Simulation summary

[r2SCAN+rVV10] orthorhombic (Pca2_1) Hf0.5Zr0.5O2(001) ferroelectric capacitor with N-terminated TiN(111) electrodes at zero bias, 8 cation planes thick, ordered alloy, rock-salt TiN strained to fit the film, abrupt single-domain model, polarization counted from cubic fluorite, at the interface that the polarization points toward (remark: not checked against measurements; an electrode reconstructed; the film reconstructed here): areal number density of film O to electrode Ti contacts = 1.3 per nm², minimum distance between O in the film and Ti in the electrode = 2.00 Å, mean interfacial bond length between film O and electrode Ti = 2.00 Å, areal number density of film Hf to electrode N contacts = 6.3 per nm², minimum distance between Hf in the film and N in the electrode = 2.26 Å, mean interfacial bond length between film Hf and electrode N = 2.56 Å